Y2SnS [R3m] | r2SCAN | mean Bader charge (Y) 1.55 e | mean Bader charge (Sn) -1.36 e | mean Bader charge (S) -1.74 e
La2Cu2O2SeS [P4mm] | r2SCAN | mean Bader charge (La) 2.04 e | mean Bader charge (Cu) 0.39 e | mean Bader charge (O) -1.34 e | mean Bader charge (Se) -1.06 e | mean Bader charge (S) -1.12 e
CaYSc [C2/m] | r2SCAN | mean Bader charge (Ca) 1.01 e | mean Bader charge (Y) 0.01 e
BaNiAgP [P4/nmm] | r2SCAN | mean Bader charge (Ba) 1.22 e | mean Bader charge (Ni) 0.10 e | mean Bader charge (Ag) -0.39 e | mean Bader charge (P) -0.93 e
K4P3 [Cmcm] | r2SCAN+rVV10 | mean Bader charge (K) 0.74 e | mean Bader charge (P) -0.99 e
Zr6PtSn2 [P-62m] | r2SCAN | mean Bader charge (Zr) 1.04 e | mean Bader charge (Pt) -2.66 e | mean Bader charge (Sn) -1.80 e
Bi3InSn2Se8 [C2/m] | r2SCAN+rVV10 | mean Bader charge (Bi) 1.13 e | mean Bader charge (In) 1.24 e | mean Bader charge (Sn) 0.94 e | mean Bader charge (Se) -0.81 e
LaMgNiSn2 [P4/nmm] | r2SCAN | mean Bader charge (La) 1.48 e | mean Bader charge (Mg) 1.44 e | mean Bader charge (Ni) -0.63 e | mean Bader charge (Sn) -1.15 e